According to DFT (PBEsol), Sc3Y2AlN6 (C2/m) (on the lattice of Sc3In2AlN6) has a mean nearest-neighbour distance of 2.178 Å and a ⟨d_NN⟩ (Y site, 6-fold coordination) of 2.312 Å. At the DFT (PBE) level, TiPd5 (F-43m) (on the lattice of ZrPd5) shows a mean nearest-neighbour distance of 2.751 Å and a ⟨d_NN⟩ (Ti site, 16-fold coordination) of 3.086 Å. According to DFT (PBE), tetragonal ordered Sn0.75Ge0.25O2 (I-42m) (keeping the Zr3GeO8 lattice) has a mean nearest-neighbour distance of 1.960 Å. At the DFT (PBEsol) level, Li2Mn2CoO8 (C2/m) (+2% biaxial strain in the (001) plane, other dimensions held) (remark: doubtful) shows a mean nearest-neighbour distance of 1.866 Å, a min. O–1NN distance of 1.824 Å and a longest O–X distance (X = first-shell neighbor) of 2.010 Å. At the DFT (PBE) level, a freestanding sheet of ordered GaTe0.5Se0.5 (uniaxially strained by +3% along a shortest lattice vector) shows a mean nearest-neighbour distance of 2.540 Å, a separation of the outermost nuclei along the surface normal of 4.879 Å, a min. Te–1NN distance of 2.662 Å, a longest Te–X distance (X = first-shell neighbor) of 2.679 Å and an in-plane transverse strain of -0.677 %. According to DFT (PBEsol), tetragonal SnZrBa2O6 (I4/mmm) (keeping the Pb2ZrSnO6 lattice) has a mean nearest-neighbour distance of 2.227 Å and a ⟨d_NN⟩ (Ba site, 4-fold coordination) of 2.909 Å. At the DFT (PBE) level, cubic molybdenum(VI) oxide (remark: doubtful) shows a mean nearest-neighbour distance of 1.908 Å. At the rev-vdW-DF2 level, CoAuSb4 (C2/m) (on the lattice of CoAuBi4) shows a mean nearest-neighbour distance of 2.809 Å and a ⟨d_NN⟩ (Sb site, 8-fold coordination) of 3.070 Å. At the DFT (PBE) level, 4H-strontium manganite (under biaxial strain of -4.5% in the (0001) plane, other dimensions fixed) (remark: not the ground state) shows a mean nearest-neighbour distance of 2.021 Å, a min. O–1NN distance of 1.851 Å and a longest O–X distance (X = first-shell neighbor) of 1.898 Å. At the DFT (PBEsol) level, Cr3PbP (P-421m) (on the lattice of Cr3SnP) (remark: doubtful) shows a mean nearest-neighbour distance of 2.336 Å and a ⟨d_NN⟩ (Pb site, 14-fold coordination) of 2.924 Å. At the DFT (PBE) level, cubic ordered Sr0.875Ca0.125TiO3 (Pm-3m) (under biaxial strain of +1% in the (111) plane, other dimensions fixed) shows a mean nearest-neighbour distance of 2.133 Å, a min. Sr–1NN distance of 2.783 Å and a longest Sr–X distance (X = first-shell neighbor) of 2.827 Å. At the DFT (PBE) level, In4Al2N3P3 (Cm) (+2.25% shear strain between [010] and [100]) shows a mean nearest-neighbour distance of 2.142 Å, a min. Al–1NN distance of 1.883 Å and a longest Al–X distance (X = first-shell neighbor) of 1.995 Å. According to DFT (PBE), rhombohedral ordered Al0.5InGa0.5O3 (R3) (keeping the ScIn2GaO6 lattice) has a mean nearest-neighbour distance of 2.046 Å and a ⟨d_NN⟩ (Al site, 6-fold coordination) of 2.016 Å. At the DFT (PBE) level, HfZr2CN2 (P3m1) (-3% biaxial strain in the (11-20) plane, other dimensions held) shows a mean nearest-neighbour distance of 2.229 Å, a min. Hf–1NN distance of 2.223 Å and a longest Hf–X distance (X = first-shell neighbor) of 2.286 Å. At the DFT (PBEsol) level, Fe2PdNiB2 (Cm) (+6.75% shear strain between [100] and [010]) shows a mean nearest-neighbour distance of 2.086 Å, a min. Ni–1NN distance of 2.050 Å and a longest Ni–X distance (X = first-shell neighbor) of 2.146 Å. At the DFT (PBEsol) level, monoclinic Au2P3 (C2/m) (+1.6% strain along the [010] axis, no transverse cell relaxation) shows a mean nearest-neighbour distance of 2.274 Å, a min. Au–1NN distance of 2.351 Å and a longest Au–X distance (X = first-shell neighbor) of 2.360 Å. According to DFT (PBE), hexagonal Hg9Co2K (P6/mmm) (+2% strain along the [1-100] axis, no transverse cell relaxation) has a mean nearest-neighbour distance of 2.888 Å, a min. Co–1NN distance of 2.649 Å and a longest Co–X distance (X = first-shell neighbor) of 2.960 Å. According to DFT (PBE), Pt3Sb (I4/mmm) (+2.25% shear strain between [100] and [001]) (remark: doubtful: the cells may differ in a second way, such as a distortion that only some of them made, so their differences needn't come from the stated change) has a mean nearest-neighbour distance of 2.754 Å, a min. Pt–1NN distance of 2.711 Å and a longest Pt–X distance (X = first-shell neighbor) of 3.232 Å. According to DFT (LDA), orthorhombic LiGePO5 (Pnma) (keeping the LiTiPO5 lattice) has a mean nearest-neighbour distance of 1.680 Å and a ⟨d_NN⟩ (Ge site, 6-fold coordination) of 1.923 Å. At the DFT (PBEsol) level, rhombohedral ordered AgTa0.5Nb0.5O3 (R-3) (keeping the Na2TaNbO6 lattice) shows a mean nearest-neighbour distance of 2.061 Å and a ⟨d_NN⟩ (Ag site, 3-fold coordination) of 2.361 Å. At the rev-vdW-DF2 level, monoclinic AlB3N4 (Pm) (+2% strain along the [100] axis, no transverse cell relaxation) shows a mean nearest-neighbour distance of 1.555 Å, a min. Al–1NN distance of 1.833 Å and a longest Al–X distance (X = first-shell neighbor) of 1.978 Å. According to DFT (PBE), triclinic WInAl5O12 (P1) (under biaxial strain of +1% in the (001) plane, other dimensions fixed) has a mean nearest-neighbour distance of 1.906 Å, a min. Al–1NN distance of 1.846 Å and a longest Al–X distance (X = first-shell neighbor) of 2.134 Å. According to DFT (r2SCAN), rhombohedral Ti2SrB2O7 (R32) (keeping the SrAl2B2O7 lattice) has a mean nearest-neighbour distance of 1.545 Å and a ⟨d_NN⟩ (Ti site, 4-fold coordination) of 1.878 Å. According to DFT (PBEsol), orthorhombic NiPtGeSi (Pmc21) ([001]–[100] shear strain: +2.25%) has a mean nearest-neighbour distance of 2.336 Å, a min. Pt–1NN distance of 2.357 Å and a longest Pt–X distance (X = first-shell neighbor) of 2.853 Å.